First-principles data

| Formula | Symmetry | Theory | Lattice constant a [Å] | Lattice constant c [Å] | Density [g/cm³] | Mean distance to the nearest neighbour [Å] |
|---|---|---|---|---|---|---|
| Tl2LaRbI6 | R3 | HSE06 hybrid DFT | 8.818 | 23.20 | 4.447 | 3.295 |